Simulation summary

Ba3In2Sb4 (barium indium antimonide) (space group C2/m) by r2SCAN meta-GGA -> density of states within about 0.4 eV of the Fermi level 0.160 states/eV per atom
Ag3Cu7 (space group P4/mmm), (101) surface, 11.2 Å film by DFT-LDA -> calculated band gap 0.00 eV
(101) alpha-cristobalite germania surface, 12.3 Å thick layer by optB86b-vdW -> electron affinity 5.24 eV
lanthanum vanadite, thin film exposing the (100) face, around 8 angstroms thick, outermost oxygen swapped out for sulfur by DFT (PBEsol) -> magnetic moment 0.40 μB/atom
TiP2S6 (space group R3), neutral titanium vacancy, 36-site supercell, all Δμ = 0 relative to the elemental phases by r2SCAN+D3(BJ)-ATM -> formation energy 8.84 eV
La3CuGeS7 (space group P63) by HSEsol -> calculated widest gap near the Fermi level 2.583 eV, calculated gap between filled and empty levels 2.583 eV [experiment: band gap = 2.57 eV (hexagonal, approximate value)]
Nb3Mo3AgAl (space group R3), neutral Ag-on-Mo antisite, 32-atom cell, from the pure elements by r2SCAN+D3(BJ) -> formation energy 0.53 eV
Fe2ScCP (space group Cmcm), neutral iron-on-phosphorus antisite, 30-site supercell, all Δμ = 0 relative to the elemental phases by HSE06 hybrid DFT (remark: doubtful: it includes the strain energy of another functional's geometry) -> formation energy 5.50 eV
Y3NiAl3 (space group P-1), Cu substituting for Ni, 1 in 4 by HSE06 hybrid DFT -> substitution energy 0.55 eV
Co-Pd-Ni compound Co2PdNi2 (space group R-3m) by EAM (force field) -> volume 12.0 Å³/atom
LaCu10In (space group Pmmm) by r2SCAN meta-GGA -> lattice constant a 4.093 Å, lattice constant b 4.974 Å, lattice constant c 8.636 Å
Tl5InS4 (thallium indium sulfide) (space group C2/m) by r2SCAN+rVV10 -> formation energy -0.55 eV/atom
HfO2 (space group Pca21), (110) surface, 7.2 Å film by HISS -> ionization potential 7.35 eV
rock-salt barium oxide, zirconium atom occupying a barium lattice site, 1 out of 16 by PET-OMat-S (machine-learned potential) -> substitution energy -0.01 eV
Ta-Os compound Ta3Os (space group P4/mmm) by r2SCAN meta-GGA -> lattice constant a 3.208 Å, lattice constant c 6.586 Å, density 17.96 g/cm³, mean distance to the nearest neighbour 2.790 Å, mean distance from Os to its 8 nearest neighbours 2.777 Å
Al6GaPAs6 (space group R3m), neutral aluminum self-interstitial, simulation box of 42 atoms by HSE06 hybrid DFT -> calculated gap between filled and empty levels 0.000 eV
TaMo3Se8 (tantalum molybdenum selenide) (space group Pm) by r2SCAN+rVV10 -> formation energy -0.79 eV/atom
Sn2PtS6 (tin platinum sulfide), two-dimensional crystal by HSE12 -> electron affinity 4.33 eV
Y-Pt-Ga compound YPt6Ga (space group P4/mmm), palladium atom occupying a platinum lattice site (next to 2 Ga, 8 Pt and 2 Y), 1 out of 24 by r2SCAN meta-GGA -> density of states within about 0.4 eV of the Fermi level 0.578 states/eV per atom
(11-20) nickel(II) telluride surface (space group R3m), 20.7 Å thick layer by mTASK -> density of states within about 0.2 eV of the Fermi level 0.449 states/eV per atom
Ni6PdAgLa4As8 (space group I-42m) by DFT (PBEsol) (remark: doubtful: the average over energy may be far from the value at the Fermi level itself, and can even change the other way) -> density of states within about 0.4 eV of the Fermi level 0.451 states/eV per atom
W3Si5C8 (space group Pm), neutral carbon vacancy (site 6 of 8), simulation box of 64 atoms by HSE06 hybrid DFT -> density of states within about 0.4 eV of the Fermi level 0.179 states/eV per atom
Co-Cu-Al compound Co3Cu2Al8 (space group Cmmm), (110)-oriented surface, 13.1 Å thick layer by v2-sregTM -> density of states within about 0.2 eV of the Fermi level 0.427 states/eV per atom
Mn2TiS4 (manganese titanium sulfide) (space group C2/m) by DFT (PBEsol) -> longitudinal speed of sound in a polycrystal 6.036 km/s, transverse speed of sound in a polycrystal 3.686 km/s, elastic Debye temperature 489.6 K
Zr-Ta-Co-Ni compound ZrTaCoNi3 (space group R3m) by r2SCAN meta-GGA (remark: doubtful: the average over energy may be far from the value at the Fermi level itself, and can even change the other way) -> density of states within about 0.4 eV of the Fermi level 1.038 states/eV per atom
BaSr3Pd (space group Pm-3m), Ag substituting for Pd, 12.5% Ag by HSE06 hybrid DFT -> density of states within about 0.4 eV of the Fermi level 0.721 states/eV per atom
Cs5AuP2 (space group R-3m) by DFT (PBEsol) -> elastic constant C33 45.14 GPa, elastic constant C44 4.32 GPa, highest zone-centre vibration of the computed cell 296.0 cm⁻¹, Poisson's ratio (Hill average) 0.329, longitudinal speed of sound in a polycrystal 2.325 km/s, transverse speed of sound in a polycrystal 1.174 km/s
Pt-Ni compound PtNi3 (space group R-3m), (10-10)-oriented surface, 5.3 Å thick layer by r2SCAN+rVV10 (remark: doubtful: it includes the strain energy of another functional's geometry) -> surface energy 2.42 J/m2
La-Ag-Sn compound LaAg2Sn (space group P63/mmc), (11-20)-oriented surface, 11.9 Å thick layer by DFT (PBEsol) -> work function 3.82 eV
Zr-Ni-Cu compound Zr4NiCu (space group I422), neutral zirconium-on-nickel antisite, simulation box of 24 atoms by DFT (PBEsol) -> density of states within about 0.4 eV of the Fermi level 1.165 states/eV per atom
Y8C3N (space group R-3m) by HSE06 hybrid DFT -> density of states within about 0.4 eV of the Fermi level 0.487 states/eV per atom, shear modulus (Hill average) 43.85 GPa, Young's modulus (Hill average) 110.0 GPa, elastic constant C11 178.9 GPa, elastic constant C12 46.55 GPa, elastic constant C13 23.28 GPa
TiVPtSe6 (titanium vanadium platinum selenide) (space group Cm), two-dimensional crystal, 1L nanosheet by rVV10 -> ionization potential 5.29 eV